Computed values

1. Si(nPr)(OMe)3 adsorbed on amorphous SiO2 with 4.1 OH per nm², 0.69 intact molecules per nm²: r²SCAN+rVV10 (remark: this method missed its lab check; one small patch, and a learned potential made the glass; the surface is metastable, as it has a lower form) ΔE_ads (negative means binding) -1.42 eV